DFT results

1. ordered Ga1.5Al0.5O3 in R-3, #148: r²SCAN mean on-site interatomic force constant (IFC) for Ga 295 N/m, mean on-site interatomic force constant (IFC) for Al 299 N/m, mean on-site interatomic force constant (IFC) for O 258 N/m
2. ZnInON in Pmc21: r²SCAN mean on-site interatomic force constant (IFC) for Zn 155 N/m, mean on-site interatomic force constant (IFC) for In 246 N/m, mean on-site interatomic force constant (IFC) for O 171 N/m, mean on-site interatomic force constant (IFC) for N 234 N/m
3. YbIn2Se4 in Cccm, #66: r2SCAN+rVV10 mean on-site interatomic force constant (IFC) for Yb 45 N/m, mean on-site interatomic force constant (IFC) for In 133 N/m, mean on-site interatomic force constant (IFC) for Se 98 N/m
4. BeCdGe2P4 in I-4: r²SCAN mean on-site interatomic force constant (IFC) for Be 113 N/m, mean on-site interatomic force constant (IFC) for Cd 125 N/m, mean on-site interatomic force constant (IFC) for Ge 211 N/m, mean on-site interatomic force constant (IFC) for P 190 N/m
5. Cu13Ge3WS16 in P-43n: r²SCAN mean on-site interatomic force constant (IFC) for Cu 76 N/m, mean on-site interatomic force constant (IFC) for Ge 224 N/m, mean on-site interatomic force constant (IFC) for W 417 N/m, mean on-site interatomic force constant (IFC) for S 164 N/m
6. Cs2GeF6 in Fm-3m, #225: r²SCAN mean on-site interatomic force constant (IFC) for Cs 33 N/m, mean on-site interatomic force constant (IFC) for Ge 609 N/m, mean on-site interatomic force constant (IFC) for F 141 N/m
7. Y3O2(SeO3)2Cl in Pnma, #62: r²SCAN mean on-site interatomic force constant (IFC) for Y 222 N/m, mean on-site interatomic force constant (IFC) for Se 558 N/m, mean on-site interatomic force constant (IFC) for Cl 63 N/m, mean on-site interatomic force constant (IFC) for O 218 N/m
8. Ba2Cu(AsO4)2 in C2/m, #12: r²SCAN mean on-site interatomic force constant (IFC) for Ba 95 N/m, mean on-site interatomic force constant (IFC) for Cu 226 N/m, mean on-site interatomic force constant (IFC) for As 790 N/m, mean on-site interatomic force constant (IFC) for O 246 N/m